{"formula": "Ti2Ni2InBi", "sg": "I-42d, no. 122", "xc": "HISS", "calculated band gap [eV]": 0.5}
{"formula": "Rb2YScSe4", "sg": "P2/m, no. 10", "case": "under uniaxial strain of -1.2% in the [001] direction", "xc": "HSE06", "calculated band gap [eV]": 2.6}
{"formula": "Mg3STe2", "sg": "Imm2, no. 44", "xc": "HSE06", "maximum phonon frequency at Γ (simulation cell) [cm^-1]": 325.0}
{"formula": "K3Br2ClF6", "sg": "C2/m, no. 12", "xc": "HSE06", "calculated band gap [eV]": 4.6}
{"formula": "TiPdNiIn", "sg": "F-43m, no. 216", "xc": "MACE-MPA-0 (machine-learned potential)", "G_H [GPa]": 24.87, "modulus of elasticity (Hill average) [GPa]": 70.18, "c11 [GPa]": 137.7, "c12 [GPa]": 128.0, "c44 [GPa]": 61.70, "VRH Poisson's ratio": 0.411}
{"formula": "TaRhAu2", "sg": "P4/mmm, no. 123", "xc": "SCAN", "calculated band gap [eV]": 0.0}
{"formula": "KBrCl2", "sg": "P63/mmc", "xc": "r2SCAN+D3(BJ)", "average volume per atom [Å3/atom]": 39}
{"formula": "NaRa2O6Br", "sg": "Fm-3m, no. 225", "case": "(001) biaxial strain, ε = -1.5%", "xc": "PBEsol", "E_strained − E_unstrained [meV/atom]": 3.173, "mean biaxial stress (tension positive) [GPa]": -2.438}
{"formula": "Sr5MgO6", "sg": "C2/m", "xc": "HLE17", "calculated direct gap E_g,dir [eV]": 4.590}
{"formula": "BaHBrCl", "sg": "Pm, no. 6", "xc": "HSE06", "lowest zone-centre optic mode frequency (negative when imaginary) [cm^-1]": 43.33}
{"formula": "Rb3K3Hg3TeSe2", "sg": "Imm2, no. 44", "xc": "PBEsol", "average volume per atom [Å3/atom]": 33}
{"formula": "SrPt2Ga3", "sg": "P6/mmm", "xc": "r²SCAN", "average volume per atom [Å3/atom]": 19}